| crystal | space group | functional | K2O–Na2O mixing energy (P42/mnm endmembers as reference) [meV per atom] |
|---|---|---|---|
| ordered K0.5Na1.5O | Imma | optB88-vdW | 20.69 |